Simulation summary

With DFT (r2SCAN), we obtain for the (110) surface of MgCo5Ga4 (P4/mmm) (8.1 Å film) (remark: doubtful) a total magnetic moment per atom of 0.41 μB/atom.

Calculations on the point defect Rh_Sr (17-fold site) in beta-Sr2SiO4 (on 1 of 8 sublattice sites) with TPSS (remark: doubtful: it includes the strain energy of another functional's geometry) yield a substitution energy of 8.17 eV.

With BEEF-vdW, we obtain for the (001) surface of TiPt2Zn2 (C2/m, no. 12) (d_slab = 13.3 Å) (remark: doubtful: it includes the strain energy of another functional's geometry) a γ_surf of 1.16 J/m2.

With hybrid DFT (HSE06), we obtain for Se substituting for Al in monoclinic AlNbO4 (C2/m) (1 in 6) (remark: doubtful) a computed largest Eg near the Fermi energy of 2.222 eV.